Calculated properties

## W in place of one Ru atom 4.4 Å below the Ru(10-11) surface
rev-vdW-DF2 results
height of W above the clean surface's top atoms: -4.36 Å
displacement of W from the lattice site: 0.02 Å
distance from W to the nearest Ru: 2.65 Å
Bader charge of W: 0.81 e
largest displacement of a host atom: 0.03 Å

## substitutional W at the Ni site 4.3 Å below the Al-terminated NiAl(100) surface
rev-vdW-DF2 results
height of W above the clean surface's top atoms: -4.22 Å
displacement of W from the lattice site: 0.08 Å
distance from W to the nearest Al: 2.57 Å
distance from W to the nearest Ni: 2.90 Å
Bader charge of W: -2.68 e
largest displacement of a host atom: 0.16 Å